pair of neutral S and Se atoms in vacuum, lowest electronic state found, relative to the separate atoms
functional: scalar-relativistic ωB97M-V
remark: not checked against measurements
energy relative to the separated atoms at R = 0.5 Å: 1089.0 eV
energy relative to the separated atoms at R = 0.6 Å: 601.9 eV
energy relative to the separated atoms at R = 0.7 Å: 353.6 eV
energy relative to the separated atoms at R = 0.8 Å: 222.2 eV
energy relative to the separated atoms at R = 0.9 Å: 145.5 eV
energy relative to the separated atoms at R = 1 Å: 96.12 eV